{"compound": "FeCoIr", "space_group": "I4mm", "method": "r2SCAN", "unscreened Drude plasma frequency ħω_p [eV]": 5.99, "minimum unscreened ħω_p over polarizations [eV]": 5.37, "energy of the lowest-lying plasmon [eV]": 22.82, "Q_LSP (−ε′/ε″) at 633 nm": 0.10, "fraction of incident sunlight absorbed by an opaque specimen [%]": 38, "visible light transmission (VLT) through a 10 nm film [%]": 22}
{"compound": "monoclinic yttrium iridium silicide (Y3IrSi3)", "space_group": "C2/m", "method": "r2SCAN", "unscreened Drude plasma frequency ħω_p [eV]": 2.17, "minimum unscreened ħω_p over polarizations [eV]": 1.95, "energy of the lowest-lying plasmon [eV]": 16.18, "fraction of incident sunlight absorbed by an opaque specimen [%]": 53, "visible light transmission (VLT) through a 10 nm film [%]": 33, "bandwidth of hyperbolic dispersion [eV]": 0.00}
{"compound": "orthorhombic iridium boride (IrB)", "space_group": "Cmcm", "method": "r2SCAN", "unscreened Drude plasma frequency ħω_p [eV]": 3.68, "minimum unscreened ħω_p over polarizations [eV]": 2.87, "fraction of incident sunlight absorbed by an opaque specimen [%]": 54, "visible light transmission (VLT) through a 10 nm film [%]": 23, "bandwidth of hyperbolic dispersion [eV]": 0.00, "average imaginary part of the interband relative permittivity (800–2500 nm)": 7.4}
{"compound": "hexagonal intermetallic DyCuSn", "space_group": "P6_3mc", "method": "r2SCAN", "unscreened Drude plasma frequency ħω_p [eV]": 2.01, "minimum unscreened ħω_p over polarizations [eV]": 1.34, "energy of the lowest-lying plasmon [eV]": 13.98, "fraction of incident sunlight absorbed by an opaque specimen [%]": 50, "visible light transmission (VLT) through a 10 nm film [%]": 17, "bandwidth of hyperbolic dispersion [eV]": 0.08}
{"compound": "monoclinic intermetallic MgAg5Ga6", "space_group": "C2/m", "method": "r2SCAN", "unscreened Drude plasma frequency ħω_p [eV]": 8.00, "minimum unscreened ħω_p over polarizations [eV]": 6.61, "energy of the lowest-lying plasmon [eV]": 11.39, "Q_LSP (−ε′/ε″) at 633 nm": 1.7, "fraction of incident sunlight absorbed by an opaque specimen [%]": 16, "visible light transmission (VLT) through a 10 nm film [%]": 21}
{"compound": "orthorhombic Ag2SbTe3", "space_group": "Immm", "method": "r2SCAN+rVV10", "unscreened Drude plasma frequency ħω_p [eV]": 4.67, "minimum unscreened ħω_p over polarizations [eV]": 3.93, "fraction of incident sunlight absorbed by an opaque specimen [%]": 38, "visible light transmission (VLT) through a 10 nm film [%]": 17, "average imaginary part of the interband relative permittivity (800–2500 nm)": 29}
{"compound": "orthorhombic intermetallic BaAlSn", "space_group": "Pnma", "method": "r2SCAN", "unscreened Drude plasma frequency ħω_p [eV]": 2.61, "minimum unscreened ħω_p over polarizations [eV]": 1.90, "energy of the lowest-lying plasmon [eV]": 11.06, "fraction of incident sunlight absorbed by an opaque specimen [%]": 52, "visible light transmission (VLT) through a 10 nm film [%]": 27, "bandwidth of hyperbolic dispersion [eV]": 0.00}
{"compound": "PdAg2Au3", "space_group": "P21/m", "method": "r2SCAN", "unscreened Drude plasma frequency ħω_p [eV]": 6.58, "minimum unscreened ħω_p over polarizations [eV]": 6.02, "Q_LSP (−ε′/ε″) at 633 nm": 0.82, "fraction of incident sunlight absorbed by an opaque specimen [%]": 28, "visible light transmission (VLT) through a 10 nm film [%]": 37, "bandwidth of hyperbolic dispersion [eV]": 0.00}
{"compound": "AcScPd2Ga2", "space_group": "P-3m1", "method": "r2SCAN", "unscreened Drude plasma frequency ħω_p [eV]": 3.80, "minimum unscreened ħω_p over polarizations [eV]": 3.33, "energy of the lowest-lying plasmon [eV]": 12.49, "Q_LSP (−ε′/ε″) at 633 nm": 0.23, "fraction of incident sunlight absorbed by an opaque specimen [%]": 43, "visible light transmission (VLT) through a 10 nm film [%]": 39}
{"compound": "Ti2Co3Zn", "space_group": "P4/mmm", "method": "r2SCAN", "unscreened Drude plasma frequency ħω_p [eV]": 3.11, "minimum unscreened ħω_p over polarizations [eV]": 1.11, "energy of the lowest-lying plasmon [eV]": 15.01, "fraction of incident sunlight absorbed by an opaque specimen [%]": 46, "visible light transmission (VLT) through a 10 nm film [%]": 16, "bandwidth of hyperbolic dispersion [eV]": 0.00}
{"compound": "tetragonal strontium nickel zinc germanide (Sr2NiZn3Ge4)", "space_group": "P-4m2", "method": "r2SCAN", "unscreened Drude plasma frequency ħω_p [eV]": 4.92, "minimum unscreened ħω_p over polarizations [eV]": 3.03, "energy of the lowest-lying plasmon [eV]": 13.77, "fraction of incident sunlight absorbed by an opaque specimen [%]": 39, "visible light transmission (VLT) through a 10 nm film [%]": 31, "bandwidth of hyperbolic dispersion [eV]": 0.18}
{"compound": "In5Ga4", "space_group": "C2/m", "method": "r2SCAN", "unscreened Drude plasma frequency ħω_p [eV]": 7.14, "minimum unscreened ħω_p over polarizations [eV]": 6.05, "energy of the lowest-lying plasmon [eV]": 11.85, "Q_LSP (−ε′/ε″) at 633 nm": 1.5, "fraction of incident sunlight absorbed by an opaque specimen [%]": 14, "visible light transmission (VLT) through a 10 nm film [%]": 11}